Calculated properties

TASK gives V_O + H near the interface of a-HfO2 on a-Al2O3 (1.9 Å into the a-Al2O3 from interface 1) (remark: one site in one model; shallow levels aren't counted; the passivant doesn't stay bonded at the defect) a stable charge with the Fermi level at the VBM of amorphous HfO2 of 3 e and a stable charge with the Fermi level at the CBM of amorphous HfO2 of 1 e.
r2SCAN gives an O vacancy with added H near the interface of amorphous HfO2 on amorphous SiO2 (model 2) (0.3 Å into the amorphous HfO2 from interface 1) (remark: one site in one model; shallow levels aren't counted; the passivant doesn't stay bonded at the defect) a stable charge with the Fermi level at the VBM of amorphous HfO2 of 3 e and a stable charge with the Fermi level at the CBM of amorphous HfO2 of -1 e.